{"compound": "Al₂Cu₂S₂SeTe", "space_group": "Cm", "method": "r2SCAN+SOC", "remark": "doubtful", "hole effective mass (harmonic mean over directions) [m_0]": 0.396}
{"compound": "Ca₂InO₆Sb", "space_group": "C2/m", "method": "optPBE-vdW", "hole effective mass (harmonic mean over directions) [m_0]": 1.917}
{"compound": "CaBiTe3", "space_group": "C2/m", "method": "DFT-PBEsol", "hole effective mass (harmonic mean over directions) [m_0]": 0.282, "VRH shear modulus G [GPa]": 5.16, "Young's modulus E in the Hill approximation [GPa]": 14.56, "Poisson's ratio (Hill)": 0.412, "polycrystalline longitudinal sound velocity [km s⁻¹]": 2.547}
{"compound": "CsRb₃Se₂", "space_group": "P4̄m2", "method": "DFT-PBEsol", "hole effective mass (harmonic mean over directions) [m_0]": 2.003, "VRH shear modulus G [GPa]": 6.39, "Young's modulus E in the Hill approximation [GPa]": 16.79, "c11 [GPa]": 23.29, "c12 [GPa]": 12.11}
{"compound": "Ge₄MgO₁₂Zn₃", "space_group": "C2", "method": "DFT-PBEsol", "remark": "doubtful", "hole effective mass (harmonic mean over directions) [m_0]": 2.029}
{"compound": "Cl₆GeK₂Zn", "space_group": "R3", "method": "DFT-r2SCAN", "hole effective mass (harmonic mean over directions) [m_0]": 4.408}
{"compound": "GeLu₄O₁₄Si₃", "space_group": "Pm", "method": "DFT-r2SCAN", "remark": "doubtful", "hole effective mass (harmonic mean over directions) [m_0]": 2.199}
{"compound": "CdBe3SeTe3", "space_group": "Amm2", "method": "DFT-PBEsol", "hole effective mass (harmonic mean over directions) [m_0]": 0.289, "VRH shear modulus G [GPa]": 29.75, "Young's modulus E in the Hill approximation [GPa]": 76.12, "Poisson's ratio (Hill)": 0.279, "polycrystalline longitudinal sound velocity [km s⁻¹]": 4.282}